Computed values

Calculations on NbRuCuAl (F-43m, #216) with r²SCAN-L yield a volume of 14.5 Å³/atom. With r²SCAN+D3(BJ), we obtain for Ga7AlS8 (P3m1, #156) (uniaxial strain ∥ [11-20]: -0.5%) (remark: without LO-TO splitting) a highest zone-center phonon of 468 cm-1. With hybrid DFT (HSE06), we obtain for Y4AgAl3 (Pmmm, #47) (remark: without LO-TO splitting) a highest zone-center phonon of 271 cm-1. Calculations on Sb2Al3P5 (I-4m2, #119) (P = 3 GPa) with PET-OMat-S (machine-learned potential) (remark: without LO-TO splitting) yield a highest zone-center phonon of 461 cm-1. Calculations on InGaB3As5 (Cm) with DFT (LDA) (remark: doubtful: it includes the strain energy of another functional's geometry) yield a formation energy of 0.08 eV/atom. With DFT (r2SCAN), we obtain for NbPd (P4/nmm, #129) a formation energy of -0.30 eV/atom. Calculations on Pb2BiNbO6 (P4/mmm) with r²SCAN+rVV10 (remark: doubtful: it includes the strain energy of another functional's geometry) yield a formation energy of -1.64 eV/atom. With r²SCAN+rVV10, we obtain for CASN (P21, #4) a volume of 11.6 Å³/atom. With PBEsol+SOC, we obtain for Cu3AlNi2O6 (C2/m, #12) a density of states within about 0.4 eV of the Fermi level of 0.385 states/eV per atom, a largest spin moment on one atom of 0.802 μB and a largest orbital moment on one atom, in size of 0.064 μB. With HISS, we obtain for CrFeCoPb (F-43m, #216) (lattice fixed to that of CrFeCoGe) a calculated band gap of 0.00 eV. With DFT (r2SCAN), we obtain for CaRhCu4 (F-43m, #216) a density of states within about 0.2 eV of the Fermi level of 0.380 states/eV per atom, a Drude plasma energy (mean over directions) of 3.510 eV and a resistivity times mean free path, ρλ (mean over directions) of 16.40 10⁻¹⁶ Ω m². Calculations on niobium monosulfide (P-6m2, #187) with DFT (LDA) yield a density of states within about 0.2 eV of the Fermi level of 0.588 states/eV per atom and a mean Fermi velocity of 5.868 10⁵ m/s.